Computed values

cubic InCo$_{2}$Sc (space group Fm$\bar{3}$m), double counting: fixed, bands: r2scan, kelvin: 600
functional: r2SCAN+DMFT at 600 K with a fixed double counting, paramagnetic, with an assumed rate for phonons
remark: with mostly assumed scattering
resistivity at 600 K by DMFT: 97 μΩ cm